Simulation summary

Task: estimate the rev-vdW-DF2//r²SCAN+rVV10 result for the etch step (*O)3TiF + HF(g) + H2O(g) → (*O)2TiF2···*OH + H2O(g) (HF adding across the Ti-O back bond, with H2O as the proton's relay; Ti in place of the reacting Si atom) on α-cristobalite SiO₂(101) surface with 4.9 single silanols/nm² (cell area 1.63 nm²) (remark: r2SCAN+rVV10 missed its lab check on barriers).
Answer: TS energy relative to isolated reactants -1.24 eV and reverse barrier from the adsorbed products 0.10 eV